DFT results

FeCoGaSi in F-43m, (110) surface, 5.9 Å film; PBEsol; surface energy: 1.79 J/m2